Calculated properties

Q: What does r²SCAN with independent particles and HSE06's gap, at long wavelengths give for monoclinic Ca₂O₈Sn₃ (space group #12)?
A: The static birefringence Δn (IPA) is 0.044 and the independent-particle refractive index in the long-wavelength limit is 1.82.

Q: What does r²SCAN with independent particles and HSE06's gap, at long wavelengths give for orthorhombic Ge₂O₅Sr (space group #55)?
A: The static birefringence Δn (IPA) is 0.066 and the independent-particle refractive index in the long-wavelength limit is 1.86.